When Al3PAs2 (I-4m2) is calculated with r²SCAN, the bulk modulus is 81 GPa.
We ran HSE on Mg2AsN3 (Cmc21) and found that its volume is 11.9 Å³/atom.
We ran HSE on Ti4Co3IrAs4 (P-43m) (remark: doubtful: two programs disagree under PBEsol) and found that its extinction coefficient at 589 nm is 0.014.
When ordered KIn0.5Ga0.5Te2 (C2) is calculated with PET-MAD-S 1.6 (machine-learned potential), the formation energy is -0.85 eV/atom.
We ran GW (G0W0@HSE06) on Hf2PtSe6 (R-3) and found that its theoretical band gap is 1.78 eV.
When lutetium orthotantalate (LuTaO4) (Cmc21) is calculated with r²SCAN, the theoretical band gap is 3.98 eV.
We ran GGA-PBEsol on AgHgInTe3 (Cm) (Cm order with 57% unlike pairs) and found that its theoretical band gap is 0.00 eV.
We ran PBEsol+SOC on Tl2PuCl6 (P-3m1) and found that its magnetic moment is 0.41 μB/atom.
We ran SCAN+rVV10 on Sr2Ta3O8 (C2/m) (remark: doubtful: it includes the strain energy of another functional's geometry) and found that its formation energy is -2.97 eV/atom.
When Ca4AgAu2Bi (R-3m) is calculated with PET-OMat-S (machine-learned potential), the formation energy is -0.69 eV/atom.
We ran GGA-PBEsol on Zn3Ga2Se6 (R3) (+2% biaxial strain in the (10-10) plane) and found that its electron effective mass is 0.12 m_e.
When NaAlSi (P4/nmm) is calculated with vdW-DF-cx, the density of states within about 0.2 eV of the Fermi level is 0.140 states/eV per atom.